A freestanding sheet of orthorhombic MoSSe in Pnma (1 layer) was studied in DFT-LDA, where its electron affinity equals 4.27 eV.
Within GGA-PBEsol, a (110)-oriented tetragonal Mo2Cr surface in I4/mmm (10.9 Å film) (remark: doubtful) is found to have a surface energy of 3.21 J/m2.
a (100)-oriented tetragonal KAg2AsO4 surface in I-42m (8.8 Å film) was studied in r2SCAN+D4, where its ionization energy equals 5.53 eV.
Within r2SCAN+rVV10, the P_Se defect in a sheet of NbSSe (8.33% P) (remark: doubtful) is found to have a work function of 6.07 eV.
Within PBE+D3(BJ), GaAlB3N5 in R3m is found to have a theoretical widest gap near the Fermi level of 2.390 eV and a theoretical gap between filled and empty levels of 2.390 eV.
Within HSE06 hybrid DFT, a (001) thin film of SiO2 (about 8 Å thick, with Hf for the outermost Si) is found to have a theoretical smallest direct gap of 2.148 eV.
The V_Fe× defect in barium monoferrite (BaFe2S4) in I4/m (28-atom cell) was studied in PBEsol+U, where its net spin moment of the cell equals 2 μB and its largest spin moment on one atom equals 3.476 μB.
Within revPBE, a (100) thin film of NaFeAs (about 8 Å thick (on the ordered crystal's own axes), with Ga for the outermost As) is found to have a density of states within about 0.2 eV of the Fermi level of 0.692 states/eV per atom, a spin polarisation near the Fermi level of -30.64 % and a largest spin moment on one atom of 2.357 μB.